Calculated properties

Crystal  Space group  Theory  Bulk modulus B [GPa]
Ca2YS3  P-3m1, #164  PET-OMat-S (machine-learned potential)  68